| Formula | Space group | Method | Bulk modulus [GPa] |
|---|---|---|---|
| Ta2VMo3 | R-3m, #166 | PET-OMAD-S (machine-learned potential) | 220 |
| CsKSSe | P3m1, #156 | SevenNet-0 (machine-learned potential) | 14 |
| Pb2CdTe3 | Immm, #71 | r2SCAN meta-GGA | 45 |
| ZnHgSe2 | Cm, #8 | DFT (PBEsol) | 56 |